Computed values

With DFT (LDA), we obtain for a SrZrO3-based perovskite alloy with 1 In on the Zr sublattice and 1 F on the O sublattice per 8 formula units (most favorable arrangement found, cell and ions relaxed, space group P1, pseudo-cubic axes with a ≤ b ≤ c, monodomain fixed-strain response at 0 K) (remark: the same calculation in r2SCAN+rVV10 missed its lab check) a lowest principal static permittivity of 25.4, a middle principal static permittivity of 27.3 and a highest principal static permittivity of 31.9.